DFT results

HfZrO4 [Cmmm], interstitial Mg / r2SCAN with HSE06 band edges + a polaron self-interaction correction (remark: a lower state may be missing) / zero phonon line (hole capture at charge +1) 4.65 eV / relaxation energy (hole capture at charge +1) 0.82 eV / mean phonon energy (hole capture at charge +1) 77 meV / lower bound on the Huang Rhys factor (hole capture at charge +1) 10.7 / classical barrier to nonradiative capture (hole capture at charge +1) 4.47 eV / emission width at 300 K (hole capture at charge +1) 0.62 eV
amorphous 4:2:3 indium-gallium-zinc oxide, In atom (bonded to 4 O and 1 H; to 5 O without the defect; 2.05 Å from the defect) at an O vacancy holding one H (charge +1; as H on metal; the missing O was bonded to 2 In and 2 Zn; nearest metals Zn at 1.8 Å, Zn at 1.9 Å, In at 2.0 Å, In at 2.6 Å and In at 3.7 Å) / r2SCAN (remark: not checked against measurements; a learned potential made the glass; without the cell's charged background, about 0.2 eV higher per unit of positive charge; with the core hole its sign may differ) / initial-state In 1s binding-energy shift (relative to its element's mean in the defect-free film) 0.62 eV / initial-state In 1s binding-energy shift (relative to the same atom without the defect) 0.66 eV
H-covered Si(001)-2×1, with its top two layers of Ge, reaction H* + H* → H2(g) (recombinative desorption) at neighbouring atoms of two dimers in one row (Ge-H and Ge-H), surface cell area 2.36 nm² / transition-state theory on RPBE//r2SCAN+rVV10 (remark: r2SCAN+rVV10 missed its lab check on barriers) / log10 of the rate constant of crossing the barrier in s⁻¹ (400 °C) 4.4 / log10 of the rate constant of crossing the barrier in s⁻¹ (600 °C) 6.7 / log10 of the rate constant of crossing the barrier in s⁻¹ (800 °C) 8.2 / log10 of the rate constant of crossing the barrier in s⁻¹ (1000 °C) 9.2
surface decomposition of SiClN(CH₃)₂* to SiN(CH₃)₂* + Cl* on the Si termination of tetragonal-phase WSi₂(112) / harmonic transition-state theory on RPBE//rev-vdW-DF2 / log10 of the forward rate constant in s⁻¹ (200 °C) 8.6 / log10 of the forward rate constant in s⁻¹ (300 °C) 9.3 / log10 of the forward rate constant in s⁻¹ (400 °C) 9.8 / log10 of the backward rate constant in s⁻¹ (300 °C, per site at unit coverages) 6.2
bare Ru(0001) surface, reaction SiMe3(NEt2) → C7H18NSi* + H* (by C-H scission; SiMe3(NEt2) = (diethylamino)trimethylsilane), 1.01 nm² surface unit cell / optB88-vdW//r2SCAN+rVV10 (remark: r2SCAN+rVV10 missed its lab check on barriers) / activation barrier (from the adsorbed state) 0.56 eV / transition-state energy (relative to the separated reactants) -0.49 eV
RuAl(110) (clean surface), B atom (in B2H4; bonded to 2 H and B, and to 2 Ru of the surface) of reacted B2H6 (split into B2H4 (on Ru) and 2 × H (on Ru)), coverage 1.00 × 10¹⁴ cm⁻² / r2SCAN on r2SCAN+rVV10 geometries (remark: other products may be lower) / Bader charge of B (ground state) 0.35 e / Bader charge of B (with the core hole, counting its charge) -0.88 e / adsorbate's gain of Bader electrons with the core hole (which overstates the charge transfer) 1.30
gaseous Mo(CF3)Cl5⁺, doublet, rearranged, cation of: pentachloro(trifluoromethyl)molybdenum / ωB97X-D3(BJ) / Hirshfeld charge on the Mo atom 0.70 e / least positive Hirshfeld charge on one Cl atom 0.00 e / most positive Hirshfeld charge on one Cl atom 0.06 e / Hirshfeld spin population on the Mo atom 0.76 / lowest Hirshfeld spin population on one Cl atom 0.00 / highest Hirshfeld spin population on one Cl atom 0.10
amorphous InGaO_x (In/Ga = 1/2), Ga atom (bonded to 4 O; 3.15 Å from the defect) at interstitial H (charge -1; as H on metal; nearest metals Ga at 1.5 Å, In at 3.0 Å, In at 3.0 Å, Ga at 3.1 Å and Ga at 3.2 Å) / LAK on r2SCAN geometries (remark: such values missed their lab check; a learned potential made the glass; usually not the lowest form at this charge) / quadrupole coupling C_Q of ⁷¹Ga -10.9 MHz
GaSb [F-43m], V_Sb at the coherent (111) twin interface, rotation twin, q = +1 / HSE06 on r2SCAN geometries (remark: not checked against measurements) / segregation energy (on the site nearest the fault plane, negative if bound, from the side of the polar fault on which the guest's energy is lower) -0.044 eV
InGaZnO₄ (amorphous), Zn atom (bonded to 4 O and 1 H; to 4 O without the defect; 1.82 Å from the defect) at an O vacancy holding one H (charge +1; as H on metal; the missing O was bonded to 1 Ga and 2 Zn; nearest metals Zn at 1.8 Å, Zn at 2.6 Å, Ga at 3.5 Å, Zn at 3.6 Å and Zn at 3.6 Å) / r2SCAN (remark: such values missed their lab check; a learned potential made the glass; includes a lasting rearrangement of the glass) / quadrupole coupling C_Q of ⁶⁷Zn -19.6 MHz / field-gradient asymmetry η 0.19
Si-I, substitutional Nb, q = -1, S = 2/2, without phonon–carrier scattering, n_def = 1×10²⁰ cm⁻³ / HSE06 (partly with r2SCAN force constants) + T-matrix and Boltzmann transport (remark: the same calculation in r2SCAN missed its lab check on dopants that give free carriers; leaves out scattering by the defect's spin or reorientation; from a small supercell, whose images affect the defect strongly) / lattice thermal conductivity at 300 K (with only the defect's mass change) 93.4 W/(m K) / lattice thermal conductivity at 300 K (with only the defect's force-constant change) 93.0 W/(m K)
aqueous Ge(OH)₃-OGe(OH)₃ + OH⁻ reaction (Ge–O cleavage, GeO₂ cluster model), 3 added explicit waters, c(etchant) = 1 mol/L, along the associative path / ωB97M-V/SMD//B3LYP-D4 (remark: this method missed its lab check) / gas-phase electronic part of the Gibbs energy barrier at 25 °C 25.7 kJ/mol / continuum solvation part of the Gibbs energy barrier at 25 °C 2.8 kJ/mol / zero-point part of the Gibbs energy barrier at 25 °C 3.5 kJ/mol / thermal enthalpy part of the Gibbs energy barrier at 25 °C -4.7 kJ/mol / entropic (-TΔS) part of the Gibbs energy barrier at 25 °C 12.0 kJ/mol
gas-phase dissociative ionization e⁻ + OsMe3 → OsMe2 + CH3⁺ + 2 e⁻ / ωB97M-V//ωB97X-D3(BJ) (remark: not checked against measurements) / thermochemical threshold energy at 0 K 12.33 eV
orthorhombic PtSi [Pnma] / PBEsol (remark: not checked against measurements; the lattice has imaginary phonons at 295 K in one or more functionals) / ballistic conductance per area (across the (001) plane) 0.396 ×10¹⁵ S/m² / ballistic conductance per area (across the (100) plane) 0.438 ×10¹⁵ S/m² / ballistic conductance per area (across the (010) plane) 0.434 ×10¹⁵ S/m² / ballistic conductance per area (across the (110) plane) 0.438 ×10¹⁵ S/m² / ballistic conductance per area (across the (101) plane) 0.442 ×10¹⁵ S/m² / ballistic conductance per area (across the (011) plane) 0.438 ×10¹⁵ S/m²
first intermediate in the aqueous cleavage of the Si-O bond of Si(OH)3-OSn(OH)3 (a cluster model of a silicate of Sn) by acid hydrolysis with H3O⁺, 3 further explicit waters, etchant at 1 mol/L, associative path; at this point: adduct / ωB97M-V/SMD//B3LYP-D4 / Si-O Wiberg bond order (bond to the leaving group) 0.52 / intrinsic atomic orbital charge on the central Si 1.90 e / intrinsic atomic orbital charge on the leaving O -0.83 e
amorphous HfO₂ with an initial OH density of 6.7 × 10¹⁴ cm⁻², after adsorbing 0.8 × 10¹⁴ HF cm⁻², surface unit cell of 1.20 nm² / r2SCAN+rVV10 (remark: a rebuilt layer, which a real surface needn't reach; one patch of a glass that a learned potential made) / mean Bader charge before the modification (surface Hf bonded to 1 F of the added atoms) 2.74 e / mean Bader charge after the modification (surface Hf bonded to 1 F of the added atoms) 2.78 e / mean length of the intact back bonds to O before the modification (surface Hf bonded to 1 F of the added atoms) 2.148 Å / mean length of the intact back bonds to O after the modification (surface Hf bonded to 1 F of the added atoms) 2.161 Å
a-SiOCN (11 at.% H, Si₄₀O₄₀N₁₈C₁₀H₁₄ supercell), reaction Si-N + HCl → Si-Cl + H-N of one molecule with one Si-N bond, single typical bond, r = 1.74 Å, nearest neighbors 3 O + 1 N for the attacked Si and 1 H + 2 Si for the leaving N, θ = 107° and 139° to the bond at that N / r2SCAN+rVV10 (remark: barely checked against measurements; the glass is a bond-switching model; probably about 0.2 eV too low, to judge by coupled cluster on molecules; the attacked bond doesn't fully break) / transition-state energy (relative to the free gas and the empty glass) 1.43 eV / activation barrier (from the molecule's lowest state beside the bond) 1.94 eV
porous OSG low-k dielectric (SiCOH) with Si:CH3 = 3:2 (represented by Si₂₇C₁₈O₄₅H₅₄), reaction Si-CH3 + H2O → Si-OH + CH4 of one molecule with one Si-CH3 bond, single site chosen for a low-energy product: bond length 1.84 Å, Si under attack with 3 O and 1 C neighbors, departing C with 3 H and 1 Si neighbors and angles to the bond of 110°, 111° and 111° / r2SCAN on r2SCAN+rVV10 geometries (remark: the same calculation in r2SCAN+rVV10 missed its lab check on reaction energies; the glass is a bond-switching model) / reaction energy (from the free gas and the empty glass, with the by-product removed to the gas, negative if favourable) -1.36 eV
electron-attachment-induced PF₃ loss from gas-phase Ru(CO)₂(PF₃) giving Ru(CO)₂⁻ / ωB97M-V//ωB97X-D3(BJ) (remark: not checked against measurements) / thermochemical threshold energy at 0 K 0.35 eV
polar dissociation of an isolated GeH₃(SH) molecule to GeH₂(SH)⁺ and H⁻ by electron impact / ωB97M-V//ωB97X-D3(BJ) (remark: not checked against measurements) / thermochemical threshold energy at 0 K 9.97 eV
perovskite-phase CdZrO₃, relaxed to zero stress, R3c symmetry, referred to the pseudocubic cell with a ≤ b ≤ c / r2SCAN+rVV10 (remark: not checked against measurements) / mean bond angle at the anions that join octahedra 144.0 degrees / largest deviation of a cell angle from 90° 2.3 degrees
amorphous SiO_x network with stoichiometry x = 1.75 (represented by Si₄₀O₇₀), reaction Si-O + H2O → Si-OH + H-O of one molecule with one Si-O bond, single 1.63 Å bond picked for low TS energy, attacked Si 4-fold coordinated by O, leaving O 2-fold coordinated by Si, bond angle at that O 137° / r2SCAN+rVV10 (remark: not checked against measurements; the glass is a bond-switching model) / energy of the molecule beside the bond before it reacts (relative to the free gas and the empty glass) -0.53 eV
the reaction CH2CHCHCH2* + O* → CH2CHCHCH* + OH* on Rh(111) / rev-vdW-DF2 / C-H distance in the transition state (breaking bond) 1.43 Å / H-O distance in the transition state (forming bond) 1.29 Å / magnitude of the transition state's imaginary frequency (rigid slab) 1652 cm-1 / net Bader charge on the adsorbate in the transition state -0.84 e / zero-point correction to the forward barrier -0.21 eV
HCOO* on W(110), 1.14 nm² surface supercell / r2SCAN+rVV10//rev-vdW-DF2 (remark: lies above a mixture of thinner and denser layers in rev-vdW-DF2) / mean formation energy per adsorbate (2.6 per nm², against H2O(g), CH4(g) and H2(g)) -0.21 eV / mean formation energy per adsorbate (3.5 per nm², against H2O(g), CH4(g) and H2(g)) -0.05 eV / mean formation energy per adsorbate (5.3 per nm², against H2O(g), CH4(g) and H2(g)) -0.13 eV
the reaction Al(N(CH3)2)* → Al* + N(CH3)2* on Al/Ir-terminated IrAl(110) / harmonic transition-state theory on RPBE//rev-vdW-DF2 / log10 of the forward rate constant in s⁻¹ (200 °C) -8.5 / log10 of the forward rate constant in s⁻¹ (300 °C) -5.0 / log10 of the forward rate constant in s⁻¹ (400 °C) -2.6 / log10 of the backward rate constant in s⁻¹ (300 °C, per site at unit coverages) 9.5
amorphous GaZnO_x (Ga/Zn = 1/5), Zn atom (bonded to 4 O; 3.81 Å from the defect) at interstitial H (charge -1; as a hydroxyl; nearest metals Zn at 2.5 Å, Zn at 2.6 Å, Zn at 2.7 Å, Zn at 3.0 Å and Zn at 3.0 Å) / LAK on r2SCAN geometries (remark: such values missed their lab check; a learned potential made the glass; it may ionize in a larger cell; metals trap two of the electrons, and in HSE06 such forms are almost never as stable as charge +1) / quadrupole coupling C_Q of ⁶⁷Zn -9.8 MHz
adsorbed CH₂CHC on Sc–Si-terminated ScSi(010) (lattice constants ordered c < a < b) / rev-vdW-DF2 / net Bader charge on the adsorbate -1.97 e / work function change on adsorption (one adsorbate per 1.16 nm²) 0.25 eV / highest harmonic wavenumber of the adsorbate 3116 cm-1
Au [Fm-3m], free-standing 1.19 nm thick (111) film, 5 atomic layers / RPBE on rescaled r2SCAN geometries (remark: not checked against measurements) / excess energy over the bulk crystal (0 K) 0.099 eV/atom / excess energy per nominal surface area (0 K) 0.52 J/m²
vacancy-compensated Ca-doped Pca2₁ Hf₀.₅Zr₀.₅O₂, Ca on 9.38% of cation sites and vacancies on 4.69% of O sites, zero stress, single Zr₁₅Hf₁₄Ca₃O₆₁ SQS, homogeneous polarization switching via Pbcm, O ions crossing the cation planes / r2SCAN+rVV10 (remark: this method missed its lab check; a more distorted form of the stress-free polar phase is lower; real films switch at far lower fields) / intrinsic coercive field from the path's steepest slope (forward) 21.9 MV/cm / intrinsic coercive field from the path's steepest slope (backward) 18.5 MV/cm
hcp Ru(0001) / melt-quenched RuO₂ (thickness ≈ 7 Å) / hcp Ru(0001) trilayer, minimum-energy sample out of 3 small ones, bottom layer first, close-packed directions ∥ / RPBE (remark: the same calculation in r2SCAN missed its lab check; a learned potential made the glass; the film has reacted with the leads) / rigid work of separation (at the weakest rigid cut) 1.66 J/m² / relaxed work of separation (at the weakest rigid cut) 0.89 J/m² / rigid work of separation (between the lower Ru and the RuO2) 4.04 J/m² / rigid work of separation (between the RuO2 and the upper Ru) 4.12 J/m²
gas-phase fragmentation of MoOCl₄⁺ to O⁺ and neutral MoCl₄ / ωB97M-V//ωB97X-D3(BJ) (remark: not checked against measurements) / dissociation energy at 0 K 7.93 eV
subsurface H migration toward the (110) surface of Mo, hydrogen at 1.8 atoms per nm², moving from its lowest energy minimum at depths of 2.15 to 4.3 Å to its lowest at depths up to 2.15 Å / r2SCAN+rVV10 on rescaled rev-vdW-DF2 geometries / overall barrier (without zero-point energy) 0.38 eV